First-principles data

According to PET-OMat-S (machine-learned potential), ZrCuSn2 (P4/nmm) (remark: without LO-TO splitting) has a highest-frequency Γ mode without LO–TO splitting of 193 cm^-1. According to PBEsol+D3, MgGeN2 (P3m1) (remark: without LO-TO splitting) has a highest-frequency Γ mode without LO–TO splitting of 814 cm^-1.